First-principles data

With r²SCAN, we obtain for Be5C4MgSi (R3m) a magnetic moment of 0.00 μB per atom.
Calculations on rock-salt AgCl (Fm-3m) with r2SCAN+rVV10 yield a magnetic moment of 0.00 μB per atom.
Calculations on the indium iodide InI2 (P-3m1) with r2SCAN+rVV10 yield a magnetic moment of 0.00 μB per atom.
With r²SCAN, we obtain for VP2O7 (P21) a magnetic moment of 0.10 μB per atom.
Calculations on F4IrO (C2/c) with HSE06+D3 yield a magnetic moment of 0.00 μB per atom.
Calculations on calcite-type AlBO3 with HSE yield a magnetic moment of 0.00 μB per atom.
With GGA-PBEsol, we obtain for CdO3Po (R3c) a magnetic moment of 0.00 μB per atom.
With r²SCAN, we obtain for the lithium palladium bromide Li2PdBr4 (I4/m) a magnetic moment of 0.00 μB per atom.
Calculations on Cs2PSe5 (P-1) with r2SCAN+rVV10 yield a magnetic moment of 0.00 μB per atom.
Calculations on CsSn2Cl5 (I4/mcm) with r²SCAN yield a magnetic moment of 0.00 μB per atom.
Calculations on P2S6Sn2 (R-3) with r2SCAN+rVV10 yield a magnetic moment of 0.00 μB per atom.
Calculations on the lithium thallium selenide LiTlSe2 (I-42d) with r²SCAN yield a magnetic moment of 0.00 μB per atom.
With r²SCAN, we obtain for Cl2F8Li2Mn3 (Cm) a magnetic moment of 0.00 μB per atom.
With r2SCAN+rVV10, we obtain for the barium carbide BaC6 (P6_3/mmc) a magnetic moment of 0.00 μB per atom.
With r2SCAN+U, we obtain for the lithium vanadium oxide Li4V3O8 (P4_332) (remark: the magnetic order is undecided) a magnetic moment of 0.20 μB per atom.
With r2SCAN+U, we obtain for Br2FeI2Rb2 (P2) (remark: the magnetic order is undecided) a magnetic moment of 0.57 μB per atom.